DFT results

formula	space group	case	theory	remark	result
LuGaTe3	Cmc21	on the lattice of ScGaTe3	PET-OMat-S+D3(BJ) (machine-learned potential)	without LO-TO splitting	highest optical phonon frequency at Γ 225 1/cm
rhombohedral NbV2C2	R-3m	-	r2SCAN	-	a 3.022 Å; lattice parameter c 21.10 Å; ρ 6.532 g/cc; ⟨dNN⟩ 2.058 Å
trigonal Cu2Al3	P-3m1	applied [11-20]–[0001] shear of +2.4%	LDA	-	DOS near EF (about ±0.2 eV) 0.247 states/eV per atom; strain energy Es 1.513 meV/atom; shearing stress 1.352 GPa
monoclinic Rb4IrO4	C2/m	lattice fixed to that of Cs4IrO4	PBEsol	-	max. atomic spin moment ms 1.296 μ_B